Calculated properties

Q: What does r2SCAN+rVV10 give for C10H8N6Se2Zn in #15?
A: The average Bader volume of Zn is 11.6 Å3, the average Bader volume of C is 10.8 Å3, the average Bader volume of N is 16.3 Å3, the average Bader volume of H is 6.5 Å3 and the average Bader volume of Se is 38.2 Å3.

Q: What does r2SCAN+rVV10 give for C8H22I4N2Pb in #14?
A: The average Bader volume of N is 13.2 Å3, the average Bader volume of H is 6.2 Å3, the average Bader volume of Pb is 26.4 Å3, the average Bader volume of C is 8.4 Å3 and the average Bader volume of I is 53.1 Å3.

Task: estimate the r2SCAN result for CaAl2SiO6 in #1.
Answer: average Bader volume of Ca 11.3 Å3, average Bader volume of Al 3.4 Å3, average Bader volume of Si 2.7 Å3 and average Bader volume of O 14.1 Å3

Q: What does r2SCAN+rVV10 give for Li2SrPbI6 in #146?
A: The average Bader volume of Li is 4.3 Å3, the average Bader volume of Sr is 20.9 Å3, the average Bader volume of Pb is 27.4 Å3 and the average Bader volume of I is 51.8 Å3.